| Crystal | Symmetry | Case | Functional | Remark | Energy of formation [eV] |
|---|---|---|---|---|---|
| CdHgZn2Se4 | P1, #1 | neutral Cd-on-Hg antisite defect (Cd_Hg), vs. pure elements, 32 atoms/cell | rMS-RPBEl | doubtful: it includes the strain energy of another functional's geometry | -0.82 |
| TaSn2SSe5 | Cm | neutral Li interstitial, 27-atom cell, from the pure elements | HSE06+D3(BJ) | doubtful: it includes the strain energy of another functional's geometry | -2.11 |
| Sc4CSe3 | Cmmm, #65 | neutral Sc vacancy (V_Sc) (13-fold site), vs. pure elements, 32 atoms/cell | DFT-PBEsol | - | 3.42 |
| Fe3Co4Ga | P4/mmm, #123 | neutral Ga-on-Fe antisite defect (Ga_Fe) (site 3 of 3), vs. pure elements, 32 atoms/cell | DFT-r2SCAN | - | 0.30 |
| SnSiGe2 | Amm2 | neutral Sn vacancy (next to 4 Ge), 32-atom cell, from the pure elements | DFT-HSE06 | doubtful: it includes the strain energy of another functional's geometry | 2.62 |
| WAlN2 | P3m1, #156 | neutral W-on-Al antisite defect (W_Al) (site 1 of 2), vs. pure elements, 32 atoms/cell | optB86b-vdW | doubtful: it includes the strain energy of another functional's geometry | 2.81 |
| SrCuInS3 | Cmcm, #63 | neutral Sr vacancy (V_Sr), vs. pure elements, 36 atoms/cell | DFT-HSE06 | doubtful: it includes the strain energy of another functional's geometry | 6.41 |
| InGa3Se2S2 | P-3m1, #164 | neutral In vacancy (V_In), vs. pure elements, 48 atoms/cell | r²SCAN+D3(BJ) | - | 3.13 |
| Co3NiGe8 | C2 | neutral Co vacancy (site 3 of 3), 36-atom cell, from the pure elements | DFT-r2SCAN | - | 1.13 |
| Y3Ag2Si4 | C2/m | neutral Si interstitial, 27-atom cell, from the pure elements | DFT-r2SCAN | - | 1.68 |
| TiNbZn2 | P4/mmm, #123 | neutral interstitial C (C_i), vs. pure elements, 32 atoms/cell | DFT-r2SCAN | - | -0.22 |
| Zr4NiCu | P4/mcc | neutral Cu vacancy, 24-atom cell, from the pure elements | MACE-MPA-0 (machine-learned potential) | - | 1.32 |